Computed values

* rhombohedral CsNdS2 (R-3m, rhombohedral), hole transport: r2SCAN+SOC Seebeck coefficient at 900 K and a carrier concentration of 1e+18 cm⁻³ 786 μV/K, Seebeck coefficient at 900 K and a carrier concentration of 1e+19 cm⁻³ 588 μV/K, Seebeck coefficient at 900 K and a carrier concentration of 1e+20 cm⁻³ 393 μV/K, Seebeck coefficient at 900 K and a carrier concentration of 1e+21 cm⁻³ 216 μV/K
* Si2SeS3 (Cm), holes: r2SCAN+SOC Seebeck coefficient at 900 K and a carrier concentration of 1e+18 cm⁻³ 751 μV/K, Seebeck coefficient at 900 K and a carrier concentration of 1e+19 cm⁻³ 553 μV/K, Seebeck coefficient at 900 K and a carrier concentration of 1e+20 cm⁻³ 355 μV/K, Seebeck coefficient at 900 K and a carrier concentration of 1e+21 cm⁻³ 158 μV/K
* CaTi2O5 (Pmmn), electrons: HSE06+SOC Seebeck coefficient at 900 K and a carrier concentration of 1e+18 cm⁻³ -704 μV/K, Seebeck coefficient at 900 K and a carrier concentration of 1e+19 cm⁻³ -505 μV/K, Seebeck coefficient at 900 K and a carrier concentration of 1e+20 cm⁻³ -308 μV/K, Seebeck coefficient at 900 K and a carrier concentration of 1e+21 cm⁻³ -118 μV/K
* rhombohedral silica (R-3, rhombohedral), hole transport: HSE06+SOC (remark: The holes are so heavy that they may hop rather than move in bands, which the calculation assumes) Seebeck coefficient at 900 K and a carrier concentration of 1e+18 cm⁻³ 824 μV/K, Seebeck coefficient at 900 K and a carrier concentration of 1e+19 cm⁻³ 626 μV/K, Seebeck coefficient at 900 K and a carrier concentration of 1e+20 cm⁻³ 427 μV/K, Seebeck coefficient at 900 K and a carrier concentration of 1e+21 cm⁻³ 228 μV/K
* Sr2HfS4 (Pbam), holes: r2SCAN+SOC Seebeck coefficient at 900 K and a carrier concentration of 1e+18 cm⁻³ 659 μV/K, Seebeck coefficient at 900 K and a carrier concentration of 1e+19 cm⁻³ 462 μV/K, Seebeck coefficient at 900 K and a carrier concentration of 1e+20 cm⁻³ 272 μV/K, Seebeck coefficient at 900 K and a carrier concentration of 1e+21 cm⁻³ 118 μV/K
* HoNbO4 (C2/c), holes: r2SCAN+SOC Seebeck coefficient at 900 K and a carrier concentration of 1e+18 cm⁻³ 809 μV/K, Seebeck coefficient at 900 K and a carrier concentration of 1e+19 cm⁻³ 611 μV/K, Seebeck coefficient at 900 K and a carrier concentration of 1e+20 cm⁻³ 414 μV/K, Seebeck coefficient at 900 K and a carrier concentration of 1e+21 cm⁻³ 225 μV/K
* diamond-cubic Ge (Fd-3m), holes: HSE06+SOC Seebeck coefficient at 900 K and a carrier concentration of 1e+18 cm⁻³ 157 μV/K, Seebeck coefficient at 900 K and a carrier concentration of 1e+19 cm⁻³ 372 μV/K, Seebeck coefficient at 900 K and a carrier concentration of 1e+20 cm⁻³ 200 μV/K, Seebeck coefficient at 900 K and a carrier concentration of 1e+21 cm⁻³ 77 μV/K
* orthorhombic BiZnInS4 (Imma, orthorhombic), free carriers (electrons): r2SCAN+SOC (remark: The undoped crystal's own electrons and holes change the coefficient by 10 μV/K or more up to 10¹⁸ per cm³ at 900 K, and the second set's often at heavier doping and lower temperature too. Those values hang on the gap, and on giving electrons and holes the same relaxation time. r2SCAN usually makes a gap too narrow. HSE06 gives these bands a gap of 1.20 eV) Seebeck coefficient at 900 K and a carrier concentration of 1e+18 cm⁻³ -372 μV/K, Seebeck coefficient at 900 K and a carrier concentration of 1e+19 cm⁻³ -277 μV/K, Seebeck coefficient at 900 K and a carrier concentration of 1e+20 cm⁻³ -129 μV/K
* monoclinic SiAsS3 (C2/m, monoclinic), hole transport: r2SCAN+SOC Seebeck coefficient at 900 K and a carrier concentration of 1e+18 cm⁻³ 737 μV/K, Seebeck coefficient at 900 K and a carrier concentration of 1e+19 cm⁻³ 538 μV/K, Seebeck coefficient at 900 K and a carrier concentration of 1e+20 cm⁻³ 340 μV/K, Seebeck coefficient at 900 K and a carrier concentration of 1e+21 cm⁻³ 147 μV/K
* monoclinic ZnH2C4O4 (C2/c, monoclinic), hole transport: r2SCAN+SOC (remark: The holes are so heavy that they may hop rather than move in bands, which the calculation assumes) Seebeck coefficient at 900 K and a carrier concentration of 1e+18 cm⁻³ 882 μV/K, Seebeck coefficient at 900 K and a carrier concentration of 1e+19 cm⁻³ 684 μV/K, Seebeck coefficient at 900 K and a carrier concentration of 1e+20 cm⁻³ 485 μV/K, Seebeck coefficient at 900 K and a carrier concentration of 1e+21 cm⁻³ 287 μV/K
* pyrite-type osmium disulfide, hole transport: r2SCAN+SOC (remark: The undoped crystal's own electrons and holes change the coefficient by 10 μV/K or more up to 10²⁰ per cm³ at 300 K, up to 10²¹ at 600 K and up to 10²¹ at 900 K, and the second set's often at heavier doping and lower temperature too. Those values, of which some even have their sign reversed, hang on the gap, and on giving electrons and holes the same relaxation time. r2SCAN usually makes a gap too narrow. HSE06 gives these bands a gap of 0.67 eV) Seebeck coefficient at 900 K and a carrier concentration of 1e+18 cm⁻³ -85 μV/K, Seebeck coefficient at 900 K and a carrier concentration of 1e+19 cm⁻³ -83 μV/K, Seebeck coefficient at 900 K and a carrier concentration of 1e+20 cm⁻³ -51 μV/K, Seebeck coefficient at 900 K and a carrier concentration of 1e+21 cm⁻³ 183 μV/K
* CsCl-type LiAg (Pm-3m), holes: HSE06+SOC Seebeck coefficient at 900 K and a carrier concentration of 1e+18 cm⁻³ -8 μV/K, Seebeck coefficient at 900 K and a carrier concentration of 1e+19 cm⁻³ -8 μV/K, Seebeck coefficient at 900 K and a carrier concentration of 1e+20 cm⁻³ -8 μV/K, Seebeck coefficient at 900 K and a carrier concentration of 1e+21 cm⁻³ -8 μV/K
* perovskite neodymium scandate, hole transport: r2SCAN+SOC Seebeck coefficient at 900 K and a carrier concentration of 1e+18 cm⁻³ 848 μV/K, Seebeck coefficient at 900 K and a carrier concentration of 1e+19 cm⁻³ 650 μV/K, Seebeck coefficient at 900 K and a carrier concentration of 1e+20 cm⁻³ 452 μV/K, Seebeck coefficient at 900 K and a carrier concentration of 1e+21 cm⁻³ 256 μV/K
* Ba2GeAs2 (P21/c), electrons: HSE06+SOC Seebeck coefficient at 900 K and a carrier concentration of 1e+18 cm⁻³ -490 μV/K, Seebeck coefficient at 900 K and a carrier concentration of 1e+19 cm⁻³ -456 μV/K, Seebeck coefficient at 900 K and a carrier concentration of 1e+20 cm⁻³ -262 μV/K, Seebeck coefficient at 900 K and a carrier concentration of 1e+21 cm⁻³ -76 μV/K
* Ba2SrSc2O6 (I4/mmm), electrons: r2SCAN+SOC Seebeck coefficient at 900 K and a carrier concentration of 1e+18 cm⁻³ -660 μV/K, Seebeck coefficient at 900 K and a carrier concentration of 1e+19 cm⁻³ -462 μV/K, Seebeck coefficient at 900 K and a carrier concentration of 1e+20 cm⁻³ -264 μV/K, Seebeck coefficient at 900 K and a carrier concentration of 1e+21 cm⁻³ -79 μV/K
* triclinic In2(C2O4)(SeO3)2·4H2O (P-1, triclinic), free carriers (electrons): r2SCAN+SOC (remark: The electrons are so heavy that they may hop rather than move in bands, which the calculation assumes) Seebeck coefficient at 900 K and a carrier concentration of 1e+18 cm⁻³ -749 μV/K, Seebeck coefficient at 900 K and a carrier concentration of 1e+19 cm⁻³ -550 μV/K, Seebeck coefficient at 900 K and a carrier concentration of 1e+20 cm⁻³ -351 μV/K, Seebeck coefficient at 900 K and a carrier concentration of 1e+21 cm⁻³ -143 μV/K
* Na2PtO2 (Immm), electrons: HSE06+SOC Seebeck coefficient at 900 K and a carrier concentration of 1e+18 cm⁻³ -733 μV/K, Seebeck coefficient at 900 K and a carrier concentration of 1e+19 cm⁻³ -535 μV/K, Seebeck coefficient at 900 K and a carrier concentration of 1e+20 cm⁻³ -337 μV/K, Seebeck coefficient at 900 K and a carrier concentration of 1e+21 cm⁻³ -147 μV/K
* monoclinic SbSe2 (C2/m, monoclinic), hole transport: r2SCAN+SOC (remark: The undoped crystal's own electrons and holes change the coefficient by 10 μV/K or more up to 10¹⁹ per cm³ at 900 K, and the second set's often at heavier doping and lower temperature too. Those values hang on the gap, and on giving electrons and holes the same relaxation time. r2SCAN usually makes a gap too narrow. HSE06 gives these bands a gap of 1.14 eV) Seebeck coefficient at 900 K and a carrier concentration of 1e+18 cm⁻³ 238 μV/K, Seebeck coefficient at 900 K and a carrier concentration of 1e+19 cm⁻³ 529 μV/K, Seebeck coefficient at 900 K and a carrier concentration of 1e+20 cm⁻³ 347 μV/K, Seebeck coefficient at 900 K and a carrier concentration of 1e+21 cm⁻³ 154 μV/K
* triclinic Y3CuO6 (P-1, triclinic), hole transport: HSE06+SOC Seebeck coefficient at 900 K and a carrier concentration of 1e+18 cm⁻³ 778 μV/K, Seebeck coefficient at 900 K and a carrier concentration of 1e+19 cm⁻³ 579 μV/K, Seebeck coefficient at 900 K and a carrier concentration of 1e+20 cm⁻³ 381 μV/K, Seebeck coefficient at 900 K and a carrier concentration of 1e+21 cm⁻³ 183 μV/K
* orthorhombic strontium magnesium fluoride (Cmcm, orthorhombic), free carriers (electrons): r2SCAN+SOC Seebeck coefficient at 900 K and a carrier concentration of 1e+18 cm⁻³ -567 μV/K, Seebeck coefficient at 900 K and a carrier concentration of 1e+19 cm⁻³ -370 μV/K, Seebeck coefficient at 900 K and a carrier concentration of 1e+20 cm⁻³ -183 μV/K
* orthorhombic lead(II) sulfate (Pnma, orthorhombic), hole transport: HSE06+SOC Seebeck coefficient at 900 K and a carrier concentration of 1e+18 cm⁻³ 776 μV/K, Seebeck coefficient at 900 K and a carrier concentration of 1e+19 cm⁻³ 578 μV/K, Seebeck coefficient at 900 K and a carrier concentration of 1e+20 cm⁻³ 381 μV/K, Seebeck coefficient at 900 K and a carrier concentration of 1e+21 cm⁻³ 195 μV/K
* orthorhombic Na2LiAlP2 (Cmce, orthorhombic), free carriers (electrons): HSE06+SOC Seebeck coefficient at 900 K and a carrier concentration of 1e+18 cm⁻³ -679 μV/K, Seebeck coefficient at 900 K and a carrier concentration of 1e+19 cm⁻³ -481 μV/K, Seebeck coefficient at 900 K and a carrier concentration of 1e+20 cm⁻³ -285 μV/K, Seebeck coefficient at 900 K and a carrier concentration of 1e+21 cm⁻³ -114 μV/K
* C2H5LiS (P21/c), electrons: r2SCAN+SOC Seebeck coefficient at 900 K and a carrier concentration of 1e+18 cm⁻³ -637 μV/K, Seebeck coefficient at 900 K and a carrier concentration of 1e+19 cm⁻³ -439 μV/K, Seebeck coefficient at 900 K and a carrier concentration of 1e+20 cm⁻³ -246 μV/K, Seebeck coefficient at 900 K and a carrier concentration of 1e+21 cm⁻³ -87 μV/K
* double perovskite barium yttrium tantalate (Fm-3m, cubic), free carriers (electrons): HSE06+SOC Seebeck coefficient at 900 K and a carrier concentration of 1e+18 cm⁻³ -725 μV/K, Seebeck coefficient at 900 K and a carrier concentration of 1e+19 cm⁻³ -527 μV/K, Seebeck coefficient at 900 K and a carrier concentration of 1e+20 cm⁻³ -332 μV/K, Seebeck coefficient at 900 K and a carrier concentration of 1e+21 cm⁻³ -156 μV/K